DFT results

DFT (r2SCAN) run on MoIrPt (Imm2) finished: heat of formation = -0.3 eV per atom